When a free-standing α-Al2O3(0001) slab (corundum, R-3c) with 7 cation layers ((hkl) relative to a 4.8 Å × 4.8 Å × 13.0 Å cell, 2 × 2 in-plane supercell, adsorbate-free, 2 Mg on Al sites with 1 V_O per 78 Å² cell, dopants one cation layer below the surface) is calculated with one-shot HSE06 on r²SCAN+rVV10 orbitals and geometries (remark: not checked against measurements), the solution energy (taking up rock-salt MgO and giving off corundum) is 1.451 eV per Mg. When a freestanding Hf0.5Zr0.5O2 membrane with (-111) faces and 6 cation layers, derived from the monoclinic P21/c polymorph (Hf/Zr alternating plane by plane, clean surfaces, 1 substitutional Mg at Hf sites with 1 O vacancy in a 44 Å² lateral cell, dopants in the surface cation layer) is calculated with LDA on r²SCAN+rVV10 geometries (remark: not checked against measurements), the E_sol(Mg), rock-salt MgO consumed, monoclinic HfO2 released is 0.316 eV per Mg and the change in vacuum-level offset upon doping (face nearer the dopants minus far face) is -0.26 eV.